DFT results

Formula, Case, Theory, Remark, Computed doped-minus-undoped band gap difference using the host-like band edges [eV]
"InP:Si (F-43m, N_Si = 6.1×10²⁰ cm⁻³, 3.12% of P sites)", "regular array of uncharged dopant atoms, r2SCAN+rVV10-optimized cell of the undoped host, spin-orbit effects omitted", HSE06 on r²SCAN geometries, this method missed its lab check, -0.084
"GaAs:Si (F-43m, N_Si = 8.1×10²⁰ cm⁻³, 3.7% of Ga sites)", "non-SOC calculation, ordered array of neutral impurities, host at its undoped r2SCAN lattice constants", TASK on r²SCAN geometries, the same calculation in HSE06 missed its lab check, -0.103
"As-doped Ge (Fd-3m, 6.8×10²⁰ cm⁻³, 1.56 at.% substitutional As)", "periodic charge-neutral doping, pristine r2SCAN lattice constants, SOC not included, using the L-valley conduction band edge", LAK on r²SCAN geometries, the same calculation in HSE06 missed its lab check, -0.027
β-Ga2O3 (C2/m) with Si on 8.33% of the Ga sites (3.2×10²¹ cm⁻³), "periodic array of neutral dopants, site beside 4 O, at the undoped r2SCAN lattice, no spin-orbit coupling", HSE06 on r²SCAN geometries, this method missed its lab check, -0.288
SiGe (F-43m) with Sn on 6.25% of the Si sites (1.5×10²¹ cm⁻³), "ordered alloy, periodic array of neutral dopants, at the undoped r2SCAN lattice, no spin-orbit coupling", TASK on r²SCAN geometries, the same calculation in HSE06 missed its lab check, -0.061
GaN (P63mc) with Sn on 2.78% of the Ga sites (1.2×10²¹ cm⁻³), "periodic array of neutral dopants, at the undoped r2SCAN lattice, no spin-orbit coupling", TASK on r²SCAN geometries, the same calculation in HSE06 missed its lab check, -0.169
SnO2 (P42/mnm) heavily doped with Se to 1.1×10²¹ cm⁻³ (2.08% substitution of O), "periodic array of neutral dopants, at the undoped r2SCAN lattice, site symmetry m, no spin-orbit coupling", r2SCAN, "the same calculation in HSE06 missed its lab check; another form is close in energy, and other methods may prefer it; other states lie between the host-like edges", 0.210
"Ta-doped 2H-MoSe2 (P63/mmc, 12.5% of Mo sites substituted, 2.0×10²¹ cm⁻³)", "layered bulk crystal, periodic neutral dopants, pristine r2SCAN+rVV10 cell, no SOC", TASK on r²SCAN+rVV10 geometries, the same calculation in HSE06 missed its lab check, -0.109
R3m InGaZnO4 with 11.1% of the Zn atoms replaced by Al (1.4×10²¹ cm⁻³), "Ga and Zn on separate crystal planes, periodically arranged neutral dopants, cell fixed to the undoped r2SCAN one, spin-orbit interaction omitted", LAK on r²SCAN geometries, the same calculation in HSE06 missed its lab check, 0.109
Si3Ge (P-4m2) with Al on 3.12% of the Ge sites (3.8×10²⁰ cm⁻³), "ordered alloy, periodic array of neutral dopants, at the undoped r2SCAN lattice, no spin-orbit coupling", LAK on r²SCAN geometries, the same calculation in HSE06 missed its lab check, -0.037
heavily O-doped GaN (P6₃mc) at a doping level of 6.1×10²⁰ cm⁻³ (1.39% of N replaced), "non-SOC calculation, ordered array of neutral impurities, host at its undoped r2SCAN lattice constants", TASK on r²SCAN geometries, the same calculation in HSE06 missed its lab check, -0.077
S-site-doped 2H-WS2 (P63/mmc) with an atomic ratio Cl/(S + Cl) of 1.56% (5.7×10²⁰ cm⁻³), "layered bulk crystal, periodic neutral dopants, pristine r2SCAN+rVV10 cell, no SOC", r²SCAN on r²SCAN+rVV10 geometries, the same calculation in HSE06 missed its lab check, -0.057